| formula | case | theory | result |
|---|---|---|---|
| wz-CoO(0001) with 5.7 bridging OH nm⁻², as a model of the native oxide on cobalt | reaction HfCl4 → HfCl3* + Cl*, supercell area of 1.40 nm² | r2SCAN+rVV10 | Hf–O separation at the saddle point for the bond that forms 2.01 Å; Cl–Co separation at the saddle point for the bond that forms 2.25 Å; Hf–Cl separation at the saddle point for the bond that breaks 3.39 Å; lower bound on the imaginary frequency of the transition state 52 cm⁻¹; zero-point vibrational energy (ZPVE) correction to the transition-state energy vs separated reactants 0.02 eV |
| bare molybdenum(110) | reaction MoO2Cl2 → MoO2Cl* + Cl* at a full inhibitor layer of aniline (bound by aniline → C6H6N* + ½ H2; 2.6 per nm²), less one molecule per cell,, supercell area of 1.54 nm² | r2SCAN+rVV10 | transition-state Bader charge of the reacting Cl atom -0.67 e |